Formula & System & Method & Perpendicular height of chlorine measured from the outermost atoms of the clean surface [Å] & Cl displacement from the ideal lattice site [Å] & Cl–Nb nearest-neighbour distance [Å] & q$_{Bader}$(Cl) [e] & Maximum host-atom displacement Δr$_{max}$ [Å] \\
\hline
Si-terminated NbSi$_2$(10-12) surface with one Si atom at 0.4 Å depth replaced by Cl & Cl displaced from the lattice site after relaxation & rev-vdW-DF2 & 0.45 & 1.58 & 2.48 & -0.63 & 0.11 \\